With HSE06 hybrid DFT, we obtain for a neutral Au-site vacancy (site 4 of 4) in barium gold arsenide Ba2Au5As3 in P-4m2 (30-atom supercell) an electronic density of states near the Fermi level (within about 0.4 eV) of 0.219 states/eV per atom. Calculations on B11 AuTi with r2SCAN+SOC yield an electronic density of states near the Fermi level (within about 0.4 eV) of 0.531 states/eV per atom. With TASK, we obtain for a neutral Cr-on-Ru antisite in intermetallic Cr2Ru in Fd-3m (24-atom supercell) an electronic density of states near the Fermi level (within about 0.4 eV) of 0.873 states/eV per atom. Calculations on a neutral Fe-site vacancy in calcium iron nitride Ca3FeN3 in P6_3/m (28-atom supercell) with GGA-PBEsol yield an electronic density of states near the Fermi level (within about 0.4 eV) of 0.365 states/eV per atom, a spin polarization near the Fermi level of 25.11 %, a total magnetization of the cell of 0.544 Bohr magnetons and a highest spin moment of any atom of 1.433 Bohr magnetons.